Computed values

r2SCAN predicts that Y2PdSn in #11 has a ρ × λ (worst axis) of 133 ×10⁻¹⁶ Ω m². r²SCAN+rVV10 predicts that AuSn2Se4 in #9 has a modulus of rigidity (G) of 16.1 GPa, a Young's modulus E of 43.4 GPa, a Poisson ratio of 0.35, a mass per unit volume of 6.96 g/cc, a B of 45.1 GPa and a Ranganathan–Ostoja-Starzewski anisotropy index of 1.0.